Compound	Symmetry	Theory	Result
triclinic C₁₆H₃₀CrO₄P₂	#2	r²SCAN + spin-orbit coupling	energy separation of the spin-split valence bands 0.00 meV; valence-band spin-splitting coefficient α 0.00 eV Å; spin-splitting energy ΔE (CB) 0.00 meV; conduction-band spin-splitting constant α 0.00 eV Å
monoclinic Tl₂Ag(CO₃)₂	#12	r²SCAN shifted to the HSE06 gap	refractive index along the b axis at 589 nm 1.07; 589 nm refractive index along an indicatrix axis inclined at 17° to a 1.97; index of refraction at 589 nm for light polarized 45° from the c-axis 2.12
monoclinic ZnNiTe₃O₈	#5	r²SCAN+U	K/μ 1.86; longitudinal speed of sound 4.12 km/s; shear wave velocity 2.31 km/s; average sound velocity 2.57 km/s; T_Debye 314 K; κL,min 0.82 W m⁻¹ K⁻¹
tetragonal TiFeNi₆	#123	DFT (r2SCAN)	magnetisation μ0M 0.69 T; degree of spin polarisation at the Fermi energy -69 %